VSi2 (vanadium disilicide) [P6_222], randomly distributed O interstitials, c = 5.8/100 per lattice site, FM starting guess, static ions, averaged over current directions
functional: LDA + Kubo-Greenwood on PBEsol geometries
remark: not checked against measurements; the host has few or slow carriers, so it may be off severalfold; the interstitials may not be on their most stable site; another site could change it twofold or more; not fully relaxed
ρ_0↑ (↑ = spin parallel to the starting moments): 390 μΩ cm
ρ_0↓ (↓ = spin antiparallel to the starting moments): 390 μΩ cm